Simulation summary

amorphous SiO2 with 4.1 OH per nm², reaction O-H* + MoO2Cl2 → O-MoO2Cl* + HCl at a full inhibitor layer of benzotriazole (bound by benzotriazole + OH* → C6H4N3* + H2O; 2.1 per nm²), 1.45 nm² cell | rev-vdW-DF2//r2SCAN+rVV10 (remark: not checked against measurements; one patch of a glass that a learned potential made; the slab has a lower form) | energy of the transition state with respect to the separated reactants: 0.39 eV | ΔE‡ (from the adsorbed state): 1.31 eV | final-state energy with products adsorbed, relative to reactants at infinite separation: 0.03 eV | reaction energy including product desorption, relative to the separated reactants: 0.41 eV
clean tungsten (110) surface, reaction Mo(NtBu)2(NMe2)2 → Mo(NtBu)(NMe2)2* + NtBu* (Mo(NtBu)2(NMe2)2 = bis(tert-butylimido)bis(dimethylamido)molybdenum) at a full inhibitor layer of acetic acid (bound by AcOH → C2H3O2* + ½ H2; 7.4 per nm²), less one molecule per cell,, 1.48 nm² of surface per supercell | rev-vdW-DF2//r2SCAN+rVV10 (remark: not checked against measurements; a surface atom is drawn up, over an unknown barrier; from a constrained structure, not a true saddle; the inhibitors move aside, over an unknown barrier) | energy of the transition state with respect to the separated reactants: 8.17 eV | ΔE‡ (from the adsorbed state): 8.68 eV | inhibitor-induced shift in transition-state energy (inhibited minus uninhibited surface, each at its best site): 12.63 eV
bare TiN(100), reaction [C2H5O]* + Ru(tmm)(CO)3 → [C2H5O]Ru(tmm)(CO)2* + CO (Ru(tmm)(CO)3 = tricarbonyl(trimethylenemethane)ruthenium) at a full inhibitor layer of ethanol (bound by EtOH → C2H5O* + ½ H2; 6.7 per nm²), 1.78 nm² cell | r2SCAN+rVV10 (remark: not checked against measurements; from a constrained structure, not a true saddle) | energy of the transition state with respect to the separated reactants: 4.84 eV
amorphous HfO2 with 6.7 OH per nm², reaction HfCl4 → HfCl3* + Cl* at a full inhibitor layer of butylphosphonic acid (bound by BuPO3H2 + OH* → PC4H10O3* + H2O; 3.3 per nm²), less one molecule per cell,, 1.19 nm² cell | HSE06-D3(BJ)//r2SCAN+rVV10 (remark: not checked against measurements; an unconfirmed saddle; one patch of a glass that a learned potential made) | energy of the transition state with respect to the separated reactants: -1.91 eV | ΔE‡ (from the adsorbed state): 0.05 eV | inhibitor-induced shift in transition-state energy (inhibited minus uninhibited surface, each at its best site): 0.46 eV
amorphous Si3N4 with 4.3 NH2 and 4.3 NH per 100 Å² of surface, reaction N-H* + WCl5 → N-WCl4* + HCl at a full inhibitor layer of acetylacetone (enol) (bound by Hacac + NH2* → C5H7O2* + NH3; 3.4 per nm²), 1.16 nm² of surface per supercell | rev-vdW-DF2//r2SCAN+rVV10 (remark: not checked against measurements; a structure isn't fully relaxed; from a constrained structure, not a true saddle; its edge-sharing tetrahedra may be unusually reactive; one patch of a glass that a learned potential made; other bonds change too; the slab has a lower form) | energy of the transition state with respect to the separated reactants: 2.86 eV | ΔE‡ (from the adsorbed state): 4.41 eV | inhibitor-induced shift in transition-state energy (inhibited minus uninhibited surface, each at its best site): 4.16 eV
a-Al2O3 (7.2 OH/nm²), reaction [C6H6N]* + Mo(PhEt)2 → [C6H6N]Mo(PhEt)* + PhEt (Mo(PhEt)2 = bis(ethylbenzene)molybdenum) at a full inhibitor layer of aniline (bound by aniline + OH* → C6H6N* + H2O; 4.5 per nm²), less one molecule per cell,, 1.11 nm² of surface per supercell | r2SCAN+rVV10 (remark: not checked against measurements; from a constrained structure, not a true saddle; one patch of a glass that a learned potential made; the constraint may raise the top; the slab has a lower form) | energy of the transition state with respect to the separated reactants: 3.03 eV | ΔE‡ (from the adsorbed state): 3.92 eV
clean ruthenium (0001) surface, reaction [C2H5S]* + Hf(NMe2)4 → NMe2* + [C2H5S]Hf(NMe2)3 (Hf(NMe2)4 = tetrakis(dimethylamido)hafnium) at a full inhibitor layer of ethanethiol (bound by EtSH → C2H5S* + ½ H2; 6.3 per nm²), 1.57 nm² of surface per supercell | rev-vdW-DF2//r2SCAN+rVV10 (remark: not checked against measurements; an inhibitor lifts off the surface, over an unknown barrier; from a constrained structure, not a true saddle) | energy of the transition state with respect to the separated reactants: 4.38 eV | ΔE‡ (from the adsorbed state): 4.87 eV
clean molybdenum (110) surface, reaction Ru(C6H6)(chd) → C12H13Ru* + H* (by C-H scission; Ru(C6H6)(chd) = (benzene)(1,3-cyclohexadiene)ruthenium), 1.12 nm² of surface per supercell | rev-vdW-DF2//r2SCAN+rVV10 (remark: r2SCAN+rVV10 missed its lab check on barriers) | energy of the transition state with respect to the separated reactants: -3.27 eV